With r²SCAN, we obtain for a (101)-oriented surface of CaLaCo4Ge4 (space group P4/mmm) (d_slab = 14.8 Å) a density of states N(E) averaged over approximately EF ± 0.2 eV of 0.536 states/eV per atom. With r2SCAN+rVV10, we obtain for CoSn2 (space group I4/mcm) a density of states N(E) averaged over approximately EF ± 0.2 eV of 0.441 states/eV per atom. Calculations on LaRuCo2 (space group R3m) with AM05 yield a density of states N(E) averaged over approximately EF ± 0.2 eV of 1.041 states/eV per atom, an average electron speed at the Fermi level of 2.356 10⁵ m/s, a spin polarization near EF of -31.30 % and a highest spin magnetic moment among all atomic sites of 1.143 μ_B. With PBEsol+SOC, we obtain for a (110)-oriented surface of MgTaRh2 (space group P4/mmm) (d_slab = 6.4 Å) a density of states N(E) averaged over approximately EF ± 0.2 eV of 0.804 states/eV per atom. Calculations on the (001) surface of Mg3PdZn (space group C2/m) (11.3 Å film) with PBEsol yield a density of states N(E) averaged over approximately EF ± 0.2 eV of 0.450 states/eV per atom. With v2-sregTM, we obtain for a (001) slab of ScTi3 (~9 Å thick ({0001} of the parent hexagonal lattice)) a density of states N(E) averaged over approximately EF ± 0.2 eV of 1.439 states/eV per atom. Calculations on In3Sn (space group I4/mmm) with PBEsol yield a density of states N(E) averaged over approximately EF ± 0.2 eV of 0.448 states/eV per atom, an average electron speed at the Fermi level of 13.15 10⁵ m/s, a single-crystal elastic constant C11 of 45.21 GPa, a single-crystal elastic constant C12 of 51.09 GPa, a single-crystal elastic constant C13 of 47.32 GPa and a single-crystal elastic constant C33 of 50.29 GPa. Calculations on the (100) surface of V3C (space group Pnma) (8.2 Å film) with LDA yield a density of states N(E) averaged over approximately EF ± 0.2 eV of 0.947 states/eV per atom. With r²SCAN, we obtain for the (110) surface of CaYAuGe (space group F-43m) (10.1 Å film) (remark: doubtful) a density of states N(E) averaged over approximately EF ± 0.2 eV of 0.175 states/eV per atom. With rVV10, we obtain for a 2D sheet of NbMo3S4Se4 (space group Cm) (2-layer) a density of states N(E) averaged over approximately EF ± 0.2 eV of 0.364 states/eV per atom. With PBEsol, we obtain for Ti4InGeN2 (space group P-6m2) a density of states N(E) averaged over approximately EF ± 0.2 eV of 0.528 states/eV per atom, a G_Hill of 91.19 GPa, a polycrystalline Young's modulus (Hill) of 231.2 GPa, a single-crystal elastic constant C11 of 263.0 GPa, a single-crystal elastic constant C12 of 101.2 GPa and a single-crystal elastic constant C13 of 122.9 GPa. Calculations on a (110)-oriented surface of HfIrCuAl (space group F-43m) (d_slab = 4.4 Å) with HSE06 yield a density of states N(E) averaged over approximately EF ± 0.2 eV of 0.778 states/eV per atom.